Formula & Space group & System & Method & Remark & Result \\
\hline
AgCu3N4C4O4 & P-1, triclinic & - & TM & - & hole effective mass (harmonic mean over directions) 1.528 m0 \\
RaB2PbO6 & R-3 & Al substituting for B, 1 in 8 & DD-PBE0 & doubtful & calculated largest energy gap near the Fermi level 4.125 eV \\
BiAsSe(110) slab & Pnma & 3.5 Å film & HSE & - & calculated minimum direct band gap 0.870 eV \\
RbLaSe$_{2}$(11$\bar{2}$0) slab & R$\bar{3}$m & 13.2 Å film & HSEsol & doubtful: it includes the strain energy of another functional's geometry & surface energy γ 0.59 J/m^2 \\
LaYPdCu(110) slab & F$\bar{4}$3m & 10.0 Å film & HSE & doubtful & near-Fermi-level density of states (DOS, window half-width ≈ 0.2 eV) 0.584 states/eV per atom \\
InMnVF$_{6}$(11$\bar{2}$0) slab & P312 & 11.0 Å film & HISS & - & net spin moment 0.78 μ_B/atom \\
IrSbTe(001) slab & P2$_{1}$3 & 9.6 Å film & HSE & - & surface energy γ 1.12 J/m^2 \\
CrCuAl$_{2}$ & P4/mmm & $\mathrm{V_{Cr}}^{0}$ defect, 32-atom cell & GGA-PBEsol & - & near-Fermi-level density of states (DOS, window half-width ≈ 0.4 eV) 0.524 states/eV per atom; spin polarisation of the electronic states near the Fermi level 6.56 %; total spin magnetic moment of the cell 7.925 Bohr magnetons; highest spin magnetic moment among all atomic sites 1.483 Bohr magnetons \\
ZrTiSi & - & (001) film, about 7 Å thick (on the ordered crystal's own axes) & MS-PBEl & - & work function 2.98 eV \\
V$_{8}$Rh & I4/mmm & $\mathrm{Vac_{V}}^{0}$ defect (next to 8 V), 27-atom cell & HSE & - & near-Fermi-level density of states (DOS, window half-width ≈ 0.4 eV) 0.819 states/eV per atom \\
Cs$_{3}$GaF$_{6}$ & R$\bar{3}$ & - & PET-MAD-S 1.6 (machine-learned potential) & - & C$_{11}$ 45.56 GPa; C$_{12}$ 34.32 GPa; C$_{13}$ 29.71 GPa; C$_{33}$ 47.82 GPa; C$_{44}$ 10.23 GPa \\
ZrNb$_{3}$C$_{4}$ & R$\bar{3}$m & $\mathrm{V_{Zr}}^{0}$ defect, 32-atom cell & r²SCAN & - & near-Fermi-level density of states (DOS, window half-width ≈ 0.4 eV) 0.312 states/eV per atom \\
YSeF & P63/mmc & Te substituting for Se, 1 in 18 & r²SCAN & - & calculated largest energy gap near the Fermi level 2.139 eV; calculated occupied-unoccupied gap 2.139 eV \\
FrLuS$_{2}$ & - & (11$\bar{2}$0) slab, about 8 Å thick (on the ordered crystal's own axes), with Cs for the outermost Fr & GGA-PBEsol & - & conduction band minimum below the vacuum level 1.90 eV \\
ordered Sc$_{0.625}$In$_{0.375}$N & Pmmm & $\mathrm{V_{Sc}}^{0}$ defect (site 2 of 2), 32-atom cell, from the pure elements & AM05 & doubtful: it includes the strain energy of another functional's geometry & E$_{form}$ 9.09 eV \\
Ba2Ir3O9 & I23 & Fe substituting for Ir, 1 in 6 & r²SCAN & - & lattice parameter a 9.393 angstrom; average distance from the impurity site to the 6 nearest atoms 1.903 angstrom; volume change per atom -1.839 % \\